First-principles data

## reaction (CH3)2NNH2* → N(CH3)2* + NH2* on Rh(111) precovered with 1.3 hfac per nm², 1.57 nm² cell, hfac: hexafluoroacetylacetonate
RPBE//rev-vdW-DF2 results
activation barrier from the adsorbed reactant: 0.59 eV

## the reaction Al(C2H5)3F* → Al(C2H5)2F* + C2H5* on Al-terminated D023-ZrAl3(110)
r2SCAN+rVV10//rev-vdW-DF2 results
remark: the same calculation in rev-vdW-DF2 missed its lab check
activation barrier from the adsorbed reactant: 0.62 eV

## the reaction CH3OH* → CH3* + OH* on Ir(211) precovered with 1.6 (Cp) per nm², 1.82 nm² cell
rev-vdW-DF2 results
remark: this method missed its lab check on clean surfaces' barriers
activation barrier from the adsorbed reactant: 1.48 eV
reverse activation barrier from the separately adsorbed products: 2.56 eV
energy of the transition state relative to the gas-phase reactant: 0.68 eV

## surface reaction CHCHCC_ads → CCHCC_ads + H_ads on RuAl(110), Al/Ru termination
rev-vdW-DF2 results
remark: this method missed its lab check
activation barrier from the adsorbed reactant: 0.75 eV

## the reaction CH3CH2I* → CH2CH2I* + H* on Mo(110) precovered with 1.7 C6H6 per nm², 1.75 nm² cell
rev-vdW-DF2 results
remark: this method missed its lab check on clean surfaces' barriers; the saddle is mainly another motion than the bond's breaking; a reactant or product has no intact minimum; further bonds break past the saddle
activation barrier from the adsorbed reactant: 0.00 eV

## reaction Ni(tmeda)Cl2* → NiCl2* + tmeda* on Al/Ni-terminated NiAl(110) precovered with 7.3 CH3 per nm², 1.64 nm² cell, tmeda: tetramethylethylenediamine
optB88-vdW//rev-vdW-DF2 results
remark: the same calculation in rev-vdW-DF2 missed its lab check on clean surfaces' barriers; DFT didn't follow the whole path
activation barrier from the adsorbed reactant: 0.83 eV

## reaction iPr-amd* → CH3CH(CH2)NC(CH3)NCH(CH3)CH3* + H* on Ni/Si-terminated NiSi(010) (axes b < a < c), iPr-amd: N,N'-diisopropylacetamidinate
rev-vdW-DF2 results
remark: this method missed its lab check
activation barrier from the adsorbed reactant: 0.99 eV

## elementary step COOH* → CO2* + H* on the Si-terminated (210) surface of HfSi (cell with b < c < a)
r2SCAN+rVV10//rev-vdW-DF2 results
remark: the same calculation in rev-vdW-DF2 missed its lab check
activation barrier from the adsorbed reactant: 0.57 eV

## surface reaction SiHCl3(a) → SiCl3(a) + H(a) on the Si termination of Mo3Si(110) in the presence of 8.9 preadsorbed Si atoms per nm², 1.35 nm² cell
RPBE//rev-vdW-DF2 results
remark: the reactant is unbound in this method, so this means little
activation barrier from the adsorbed reactant: 0.88 eV

## reaction Ni(iPr-amd)* → Ni(CH3CH(CH3)NC(CH3)NC(CH3)CH3)* + H* on Al-terminated Ni2Al3(10-11), iPr-amd: N,N'-diisopropylacetamidinate
r2SCAN+rVV10//rev-vdW-DF2 results
remark: the same calculation in rev-vdW-DF2 missed its lab check; the barrier may be too low, as DFT didn't follow the whole path
activation barrier from the adsorbed reactant: 1.71 eV

## cleavage of SiH4* into SiH3* + H* on a NiSi2(111) slab terminated by Si and pre-covered by 1.7 PF3 per nm², 1.15 nm² cell
r2SCAN+rVV10//rev-vdW-DF2 results
remark: the same calculation in rev-vdW-DF2 missed its lab check on clean surfaces' barriers
activation barrier from the adsorbed reactant: 0.68 eV
energy of the transition state relative to the gas-phase reactant: 0.45 eV
energy of the transition state less that on the clean surface, both relative to the gas: -0.11 eV

## iodine loss from adsorbed SiBr3I (SiBr3I* → SiBr3* + I*) on the Mo/Si-terminated (110) slab of tetragonal MoSi2
optB88-vdW//rev-vdW-DF2 results
remark: the same calculation in rev-vdW-DF2 missed its lab check; the barrier may be too low, as DFT didn't follow the whole path
activation barrier from the adsorbed reactant: 0.31 eV
energy of the transition state relative to the gas-phase reactant: -2.48 eV